Computed values

- (11-20) hexagonal TaSn2 surface in P6222, 11.6 Å thick layer: OFR2 work function Φ 4.2 eV
- tetragonal Sc3PdAg2 in P4/mmm, neutral palladium vacancy (V(Pd)), 24-atom host supercell, chemical potentials taken from the elemental phases: BEEF-vdW (remark: doubtful: it includes the strain energy of another functional's geometry) defect formation energy 2.4 eV
- triclinic Bi3Sb3S2Te7 in P1, 2D slab, 2-layer stack: mTASK (remark: doubtful) CBM depth below vacuum 3.7 eV
- CdCuSi2P4 in I-4: DFT-r2SCAN transverse elastic wave velocity in the polycrystal 2.871 km/s, Debye temperature ΘD from the average sound velocity 357.1 K
- PbB4O7 in Pmn21, Ga substituting for Pb, 1 in 4: N12 (remark: doubtful) total spin moment ms of the cell 0.333 Bohr magnetons, largest single-site spin moment (m_max) 0.149 Bohr magnetons
- Ba3Sr2Ca in Cmmm, (100) surface, 9.9 Å film: optB88-vdW (remark: doubtful) mean density of states in a window of roughly ±0.2 eV centred on EF 1.361 states/eV per atom
- orthorhombic HfSc2PdCu2Zn3 in Amm2: DFT-PBEsol Sc–neighbour distance averaged over the 13 closest atoms 2.920 angstrom
- tetragonal AgCuCdSiTe4 in I-4: DFT-r2SCAN ΔHf -0.2 eV per atom
- (10-10) hexagonal ScAuIn surface in P-62m, 4.4 Å thick layer: DFT-PBEsol mean density of states in a window of roughly ±0.2 eV centred on EF 1.228 states/eV per atom
- HgTl in Pm-3m, (110) surface, 13.3 Å film: optB86b-vdW (remark: doubtful) work function Φ 3.8 eV
- hexagonal lanthanum platinum bismuthide (LaPtBi) in P63mc, neutral platinum vacancy (V(Pt)), periodic cell with 54 atoms: SG4 (remark: doubtful) mean density of states in a window of roughly ±0.4 eV centred on EF 0.382 states/eV per atom
- monoclinic Cr2MnZnF8 in C2/m, neutral fluorine vacancy (V(F)) (next to 1 Cr and 1 Mn), periodic cell with 24 atoms: DFT-HSE06 (remark: not the ground state) avg. 1NN radial relaxation around the defect (+ outward, − inward) -0.256 angstrom, maximum atomic displacement in the host lattice 0.484 angstrom
- (110) orthorhombic ScPt2Si surface in Cmcm, 10.3 Å thick layer: mBEEF calculated bandgap energy 0.0 eV
- tetragonal Sc2In3 in P4/m, neutral indium vacancy (V(In)) (next to 4 In and 8 Sc), supercell size: 30 atoms, chemical potential limit: Sc-rich: PET-OMat-S (machine-learned potential) defect formation energy 1.2 eV
- monoclinic Ba2CoSi2O7 in C2/c, neutral interstitial hydrogen (H(i)), 24-atom host supercell, chemical potentials taken from the elemental phases: r2SCAN+rVV10 defect formation energy 1.7 eV
- Ta2RuNiSi2 in R3m: MACE-MPA-0 (machine-learned potential) c44 66.37 GPa, νH 0.367, polycrystalline P-wave velocity 5.607 km/s, transverse elastic wave velocity in the polycrystal 2.571 km/s, Debye temperature ΘD from the average sound velocity 340.5 K
- Rb2PtTe2 in Immm, (100) surface, 8.0 Å film: PET-OMat-S (machine-learned potential) γ_surf 0.5 J/m2
- (110) cubic TaIrZn2 surface in F-43m, 6.5 Å thick layer: DFT-r2SCAN mean nearest-neighbour distance 2.559 angstrom, separation of the film's two opposite outermost atomic planes 5.374 angstrom, shortest nearest-neighbor distance 2.516 angstrom
- Mg4ZnSe5 in R3m: DFT-PBEsol Debye temperature ΘD from the average sound velocity 243.2 K
- monoclinic CaSnZnCdO4 in Pm: DFT (LDA) electron effective mass 0.38 m_0
- RbSbS2 in P-1: r2SCAN50 calculated widest band gap in the vicinity of the Fermi level 5.000 eV, calculated highest occupied to lowest unoccupied eigenvalue gap 5.000 eV
- (100) tetragonal LaPdAuGe2 surface in P4/nmm, 8.8 Å thick layer: DFT-PBEsol mean density of states in a window of roughly ±0.2 eV centred on EF 0.648 states/eV per atom
- tetragonal Ti5Pt3 in P-4m2, neutral titanium vacancy (V(Ti)) (6-fold site), supercell size: 32 atoms, chemical potential limit: Pt-rich: DFT-r2SCAN defect formation energy 1.6 eV
- Y5InTe4 in I4/m, (001) surface, 9.1 Å film: DFT-r2SCAN γ_surf 0.5 J/m2
- tetragonal TaCo3 in I4/mmm, niobium substitutional on tantalum (Nb(Ta)), 1-in-8 replacement: DFT-r2SCAN a 3.608 angstrom, cell length c 7.437 angstrom, mean dopant–neighbour distance over the 12 closest atoms 2.578 angstrom, relative variation of the volume per atom 0.057 %
- triclinic silicon(IV) oxide (SiO2) in P-1: DFT-HSE06 calculated widest band gap in the vicinity of the Fermi level 7.785 eV, calculated highest occupied to lowest unoccupied eigenvalue gap 7.785 eV; vs measured: SiO2 (amorphous): band gap 8.9 eV (approximate)
- NiAs-type BaO in P63/mmc, P substituting for O, 1 in 24: DFT-HSE06 a 3.826 angstrom, cell length c 6.642 angstrom, mean dopant–neighbour distance over the 6 closest atoms 3.031 angstrom, relative variation of the volume per atom 3.092 %
- monoclinic TiSnSe2Te2 in P2/m: r2SCAN-L mean density of states in a window of roughly ±0.2 eV centred on EF 0.357 states/eV per atom
- trigonal ZrTiSe3Te in P3m1, neutral tellurium antisite on the titanium site (Te(Ti)), periodic cell with 54 atoms: DFT (LDA) mean density of states in a window of roughly ±0.4 eV centred on EF 0.301 states/eV per atom
- (0001) rhombohedral Ti3Mo2 surface in R-3m, 18.3 Å thick layer: WC (remark: doubtful: it includes the strain energy of another functional's geometry) γ_surf 2.6 J/m2
- (11-20) trigonal MgBe2P2 surface in P-3m1, 7.3 Å thick layer: DFT-HSE06 γ_surf 0.9 J/m2
- monoclinic Sr3Zn8Ga3 in C2/m: DFT-r2SCAN a 13.80 angstrom, b-axis lattice constant 9.811 angstrom, cell length c 4.398 angstrom